DFT results

1. magnesium cadmium mercury telluride MgCdHg2Te4 in R3m: r2SCAN electron band mass 0.04 mₑ
2. Al6SbPAs4 in Cm: r2SCAN (remark: doubtful) electron band mass 0.32 mₑ
3. strontium silver bismuth selenide SrAgBiSe3 in P2_1/m, point defect V_Se^{0} (next to 1 Ag, 2 Bi and 3 Sr), 24-atom supercell, elemental reference states: HSE06 (remark: doubtful: it includes the strain energy of another functional's geometry) ΔE_f 2.0 eV
4. V3GaC2 in P63/mmc, neutral V vacancy (6-fold site), 48-atom cell: HSE06 density of states within about 0.4 eV of the Fermi energy 0.377 states/eV per atom
5. Mg5Zn intermetallic in R32, (10-10) slab, 6.2 Å thin film: PBEsol surface formation energy 0.8 J/m^2
6. Rb2MgCl2Br2 in I4/mmm: TASK hole eff. mass (directional harmonic avg.) 2.396 mₑ
7. calcium titanium platinum silicide Ca2TiPt3Si4 in C222, point defect Pd_Pt (4-fold site), sublattice concentration 1/9: LDA (remark: doubtful: it includes the strain energy of another functional's geometry) substitutional energy 0.7 eV
8. Pt3Ni4 intermetallic in Immm, (010) slab, 5.4 Å thin film: r2SCAN density of states within about 0.2 eV of the Fermi energy 1.092 states/eV per atom, spin polarization near E_F -69.54 %, largest local magnetic moment (spin contribution) 1.104 μB